Calculated properties

crystal	symmetry	system	theory	lattice constant a [Å]	lattice constant b [Å]	lattice constant c [Å]	density [g/cm³]	mean distance to the nearest neighbour [Å]	shortest distance from Ru to its first shell of neighbours [Å]
RuFe6	C2/m	+1.5% [010] uniaxial strain	DFT-PBEsol	16.17	4.056	2.467	8.991	2.416	2.467